First-principles data

r2SCAN+D3(BJ) predicts that C8H8O2Te2 in P-1 (at 6 GPa) has a density of states N(E) averaged over approximately E_F ± 0.4 eV of 0.080 states/eV per atom.
GFN1-xTB (tight binding) predicts that W2MoReSe8 in Imm2 (biaxial ε_∥ = +2%, (010) plane) (remark: doubtful: it relaxed to a cell whose proportions differ from the given one's by over 8%) has a density of states N(E) averaged over approximately E_F ± 0.4 eV of 0.246 states/eV per atom, an elastic strain energy of 6.436 meV/atom and a mean biaxial stress (tension positive) of 2.846 GPa.
AM05 predicts that WGa12 in Im-3 has a density of states N(E) averaged over approximately E_F ± 0.4 eV of 0.317 states/eV per atom.
vdW-DF2 predicts that NbTe2 in P63/mmc (-1% biaxial strain in the (0001) plane) has a density of states N(E) averaged over approximately E_F ± 0.4 eV of 0.683 states/eV per atom.
HSE06 gives LiZrNiIn in P4/nmm a density of states N(E) averaged over approximately E_F ± 0.4 eV of 0.359 states/eV per atom.
HISS gives Pt2NiAgCo8 in P2/m (uniaxial strain ∥ [010]: -2%) a density of states N(E) averaged over approximately E_F ± 0.4 eV of 0.231 states/eV per atom, a spin polarization around the Fermi energy of -30.91 % and a maximum atom-resolved spin moment of 2.289 μB.
LDA gives Sc7Ni2Te2 in Imm2 (uniaxial strain ∥ [100]: -1.5%) a density of states N(E) averaged over approximately E_F ± 0.4 eV of 0.956 states/eV per atom.
optB88-vdW predicts that C4N5Se3 in P-1 (at 4.5 GPa) has a density of states N(E) averaged over approximately E_F ± 0.4 eV of 0.157 states/eV per atom.
HSE06 gives MnCoP2 in P4/mmm (at 6 GPa) a density of states N(E) averaged over approximately E_F ± 0.4 eV of 0.407 states/eV per atom, a shear modulus (VRH average) of 103.5 GPa, a Young's modulus (Voigt–Reuss–Hill average) of 276.4 GPa, a VRH Poisson's ratio of 0.335, a v_L (polycrystal) of 7.575 km/s and a shear sound speed (polycrystalline) of 3.777 km/s.
r2SCAN+SOC predicts that Ag8In3Sn in R3m (uniaxial strain ∥ [0001]: +3%) (remark: doubtful) has a density of states N(E) averaged over approximately E_F ± 0.4 eV of 0.336 states/eV per atom.
LDA gives WSn2 in Fddd a density of states N(E) averaged over approximately E_F ± 0.4 eV of 0.460 states/eV per atom.
optB88-vdW gives V3Cr4 in R-3 a density of states N(E) averaged over approximately E_F ± 0.4 eV of 0.868 states/eV per atom.
HSE06 predicts that CoPt7 in Fm-3m (magnetic ordering: ferromagnetic) has a density of states N(E) averaged over approximately E_F ± 0.4 eV of 0.575 states/eV per atom, a spin polarization around the Fermi energy of -20.46 % and a maximum atom-resolved spin moment of 2.506 μB.
BEEF-vdW gives CaPd4O8 in R-3m (biaxial ε_∥ = -3%, (0001) plane) (remark: doubtful: the average over energy may be far from the value at the Fermi level itself, and can even change the other way) a density of states N(E) averaged over approximately E_F ± 0.4 eV of 0.845 states/eV per atom.
r2SCAN+SOC gives La10Ag8LiZn in I4/mmm a density of states N(E) averaged over approximately E_F ± 0.4 eV of 0.992 states/eV per atom.
AM05 predicts that CaPdSi in P2_1/c has a density of states N(E) averaged over approximately E_F ± 0.4 eV of 0.397 states/eV per atom.
r²SCAN predicts that CoPdB2 in P2_1/c (uniaxial strain ∥ [010]: -2%) has a density of states N(E) averaged over approximately E_F ± 0.4 eV of 0.420 states/eV per atom.
r²SCAN predicts that NiGe2 in Cmce (+2% biaxial strain in the (010) plane, other dimensions held) has a density of states N(E) averaged over approximately E_F ± 0.4 eV of 0.369 states/eV per atom and a mean biaxial stress (tension positive) of 5.325 GPa.
r2SCAN-L gives Y3Cu2Pd2Ga4 in Cm (biaxial ε_∥ = +4.5%, (001) plane) a density of states N(E) averaged over approximately E_F ± 0.4 eV of 0.582 states/eV per atom.
OFR2 predicts that ZrNiGe in Pnma (uniaxial strain ∥ [010]: +2%) has a density of states N(E) averaged over approximately E_F ± 0.4 eV of 0.514 states/eV per atom.
r²SCAN predicts that Pd7Ge2Si2 in P3m1 has a density of states N(E) averaged over approximately E_F ± 0.4 eV of 0.311 states/eV per atom.
SG4 predicts that La4Ni6Pt2SiGe7 in I-42m has a density of states N(E) averaged over approximately E_F ± 0.4 eV of 0.594 states/eV per atom.
r²SCAN gives Ca3NbFe2S9 in P-3m1 a density of states N(E) averaged over approximately E_F ± 0.4 eV of 0.369 states/eV per atom, a spin polarization around the Fermi energy of -29.76 % and a maximum atom-resolved spin moment of 3.257 μB.
PBEsol predicts that spinel ZnTi2O4 has a density of states N(E) averaged over approximately E_F ± 0.4 eV of 0.546 states/eV per atom.
LDA gives HfNi6Ge6 in P6/mmm (biaxial ε_∥ = +0.75%, (0001) plane) a density of states N(E) averaged over approximately E_F ± 0.4 eV of 0.589 states/eV per atom.
r²SCAN gives Pb7SiC4 in P3m1 a density of states N(E) averaged over approximately E_F ± 0.4 eV of 0.291 states/eV per atom.
HSE06 gives FeRuGa in P1 a density of states N(E) averaged over approximately E_F ± 0.4 eV of 0.402 states/eV per atom, a spin polarization around the Fermi energy of -9.81 % and a maximum atom-resolved spin moment of 3.212 μB.
PBEsol predicts that Hf2ZrNi4Si4 in Immm (uniaxial strain ∥ [001]: +1%) has a density of states N(E) averaged over approximately E_F ± 0.4 eV of 0.385 states/eV per atom, an elastic strain energy of 1.459 meV/atom and an applied uniaxial stress (σ > 0 for tension) of 3.147 GPa.
r2SCAN+D3(BJ) gives TiWS2Se2 in P-3m1 (biaxial ε_∥ = +0.5%, (0001) plane) a density of states N(E) averaged over approximately E_F ± 0.4 eV of 0.255 states/eV per atom, an elastic strain energy of 0.727 meV/atom and a mean biaxial stress (tension positive) of 1.157 GPa.
r2SCAN+rVV10 gives NbSn3S2Se6 in P2/m a density of states N(E) averaged over approximately E_F ± 0.4 eV of 0.223 states/eV per atom.
LAK gives PdTa2O6 in Cmmm a density of states N(E) averaged over approximately E_F ± 0.4 eV of 0.413 states/eV per atom.
PBEsol predicts that CaBiF6 in P-3 has a density of states N(E) averaged over approximately E_F ± 0.4 eV of 0.843 states/eV per atom and an energy difference ΔE with respect to the R-3 ordered configuration of 115.2 meV/atom.